Simulation summary

[r2SCAN+rVV10] YO (P-3m1): heat of formation = -3.19 eV per atom
[r2SCAN+rVV10 with HSE06 band edges] beryllium cadmium tin arsenide BeCdSn₂As₄ (I4̄, #82), Ni_Sn, Wyckoff position 2d (0, 0.5, 0.75), growth conditions most favorable for the defect: ΔHf (EF = E_VBM + Eg/2) = 1.68 eV
[r2SCAN+rVV10] Y₃SeBr₄Cl₃ (P3m1, #156): shortest Y–Cl distance = 2.65 angstrom, shortest Y–Se distance = 2.75 angstrom, shortest Y–Br distance = 2.80 angstrom
[r2SCAN] intermetallic MgPtAl (Pnma, #62), (101) surface, MgPt termination above Mg: work function = 3.75 eV
[HSE06] lithium titanium fluoride LiTiF₅ (C2/c, #15), Al_Ti (remark: further charges may be stable): (0/−) acceptor level above the valence band = 1.80 eV, (0/−) acceptor level below the conduction band = 4.57 eV
[r2SCAN with HSE06 band edges] sellaite (MgF₂), Hᵢ, growth conditions giving the lowest defect formation energy (remark: further charges may be stable): ΔHf (EF = E_VBM + Eg/2) = 1.92 eV
[r2SCAN] D023 MnPd3 (I4/mmm), dilute Y solute (remark: it replaces Mn; with a chemical potential of -1.28 eV for the replaced atom): enthalpy of dissolution of the solute from its elemental form = -2.95 eV
[r2SCAN] potassium europium palladium oxide KEuPdO₃ (C2/m, #12), (201) surface, O termination above Eu: outward relaxation of surface O atoms relative to the slab center = -0.18 angstrom
[HSE06] quartz-type GeO₂, P_Ge–V_O: metastable (2+/+) double donor level above the valence band = 1.69 eV, metastable (2+/+) double donor level below the conduction band = 3.78 eV
[r2SCAN+rVV10] Cd4Te2SeS (I-42m), (102) surface, ending in Cd4Te2SeS over Cd4Te2SeS: half the trace of the surface stress tensor (tensile positive) = 0.3 N/m
[r2SCAN] SrSn3 (R-3m), (10-11) surface, ending in Sr over Sn: half the trace of the surface stress tensor (tensile positive) = 0.5 N/m
[r2SCAN with HSE06 band edges] ordered Hg₀.₅Cd₀.₅O (R3̄m, #166), V_Cd, in equilibrium with the host's decomposition products (remark: further charges may be stable): energy of formation for net charge 0 with the electron chemical potential at the VBM = 4.96 eV, energy of formation for net charge -2 with the electron chemical potential at the VBM = 6.54 eV
[r2SCAN+rVV10] Mo₀.₇₅Ta₀.₂₅Se₂ (P6₃/mmc, #194), random solid solution: average nearest-neighbor distance d(Mo–Se) = 2.54 angstrom, average nearest-neighbor distance d(Ta–Se) = 2.57 angstrom
[HSE06] Ge4Se3S (P-1): theoretical monolayer band gap = 2.02 eV
[r2SCAN] xenotime YPO₄ (I4₁/amd, #141), (100) surface, O termination above YPO₂: surface energy σ = 0.76 J/m²
[PBE0] alpha-Al2O3 (R-3c), Ca on Al's site next to Mg on Al's site (remark: the host may rearrange around Ca_Al–Mg_Al(+2); the host may rearrange around Ca_Al–Mg_Al(+1)): (2+/+) double donor level above the valence band = 0.61 eV